DFT results

When the (110) surface of Hf2ZrGe2 (space group P4/mbm) is calculated with DFT (r2SCAN), the work function is 4.27 eV.
We ran DFT (r2SCAN) on SrPt2Zn4 (space group P42/mnm) and found that its shear modulus is 29 GPa and its Young modulus is 79 GPa.
We ran r2SCAN+rVV10 on Nb₅Se₈ (space group #12) and found that its magnetization M is 0.00 μ_B/atom.
When 10H-zinc sulphide is calculated with DFT (r2SCAN), the mass density is 4.13 g/cm3, the energy above the lowest-energy combination of other phases is -600 meV per atom and the energy of cohesion is 3.18 eV per atom. Measurements on ZnS (phase not stated) find a density of 4100 kg/m³ (Ag-activated scintillator) and a cohesive energy of 3.16 eV per atom.
We ran r2SCAN (on a learned potential's structures, which DFT didn't relax again where its forces were small, with any size correction from that potential's own relaxations) on Hf₃SiO₈ (space group #121) and found that its 3D migration barrier of interstitial H is 1.117 eV.
We ran r2SCAN+rVV10 on LaAgC₂O₆ (space group #26) and found that its volume per atom is 12.2 Å3/atom.
When the (110) surface of Tm3Ir2Cd (space group P4/mmm) (slab: large) is calculated with RPBE, the DFT-RPBE OH adsorption energy is -1.35 eV, the DFT-RPBE OOH adsorption energy is 2.18 eV and the E_ads(OH) − E_ads(OOH) (RPBE) is -3.534 eV.
When Mo₇CoCu₁₆O₃₂ (space group #1) is calculated with DFT (r2SCAN), the mass density is 5.22 g/cm3, the energy above the lowest-energy combination of other phases is 79 meV per atom and the energy of cohesion is 4.82 eV per atom.